With transition-state theory on r²SCAN+rVV10 (no better than guessing on published processes), we obtain for the initial uptake of tricarbonyl(cycloheptatriene)molybdenum after the inhibitor bis(dimethylamino)dimethylsilane (100 Pa; a full layer wherever it stays) on clean Mo(110) surface versus an a-SiO2 surface with 4.1 OH groups per nm² (partial pressure of the precursor: 10 Pa) (remark: this method missed its lab check on sticking probabilities; first steps on ideal surfaces, not a film's selectivity; one patch of a glass that a learned potential made; the slab has a lower form; this approach missed its lab check on selectivity; uptake on Mo(110) is rough; uptake on SiO2 is rough) a log10 of the uptake selectivity for Mo(110) over SiO2 (ratio of rates) at 150 °C of 3.4, a log10 of the uptake selectivity for Mo(110) over SiO2 (ratio of rates) at 250 °C of 2.4 and a log10 of the uptake selectivity for Mo(110) over SiO2 (ratio of rates) at 350 °C of 1.7.